Simulation summary

Hf2As3S (P4mm) by DFT-PBEsol -> volume per atom 18.0 Å³/atom
Ti3MoAl4 (C2/m) by PET-OMAD-S (machine-learned potential) (remark: without LO-TO splitting) -> highest optical phonon frequency at Γ 356 cm⁻¹
ordered Hg₀.₅Cd₀.₅Se₀.₇₅Te₀.₂₅ (Pm) by DFT-HSE06 -> calculated Eg^dir 0.323 eV
FeMn₄RuTi₆ (I4/mmm) by PET-OMat-S (machine-learned potential) -> speed of sound (shear waves, polycrystal) 3.123 km s⁻¹, elastic Debye temperature θD 437.9 K
BiGd₂O₂ (I4/mmm) by DFT-HSE06 -> volume per atom 20.9 Å³/atom
BiLaO₈V₂ (I4̄m2) by DFT-PBEsol -> volume per atom 14.6 Å³/atom
AlGeRe (P4/nmm) by DFT-r2SCAN -> volume per atom 14.3 Å³/atom
CrN₃Sc₂ (C2/m) by optPBE-vdW -> formation energy per atom -1.56 eV atom⁻¹